Computed values

formula  case  theory  remark  highest phonon wavenumber at q = 0 (without LO–TO splitting) [cm-1]
delta-Pd$_2$Al$_3$  +1% equibiaxial strain in (11$\bar{2}$0)  GGA-PBEsol  without LO-TO splitting  327